Within DFT-PBEsol, a substitutional zinc impurity at the aluminum site in orthorhombic K2H2AlOF5 [Cmcm] (1/4 substitution) is found to have a total spin magnetic moment of the cell of 1 Bohr magnetons and a maximum site-projected spin moment of 0.208 Bohr magnetons.
Within r2SCAN+D3(BJ), a neutral fluorine vacancy defect in trigonal NaK3P2O6F2 [P-3m1] (42 atoms per supercell) is found to have a total spin magnetic moment of the cell of 1 Bohr magnetons and a maximum site-projected spin moment of 0.104 Bohr magnetons.
Within DFT-PBEsol, a substitutional cadmium impurity at the nickel site in trirutile-type nickel tantalate (1/4 substitution) is found to have a total spin magnetic moment of the cell of 6 Bohr magnetons and a maximum site-projected spin moment of 1.568 Bohr magnetons.
Within DFT-r2SCAN, neutral antisite molybdenum on the copper sublattice in tetragonal Cu2MoTe4 (copper molybdenum telluride) [I-4] (35 atoms per supercell) is found to have a total spin magnetic moment of the cell of 1 Bohr magnetons and a maximum site-projected spin moment of 0.677 Bohr magnetons.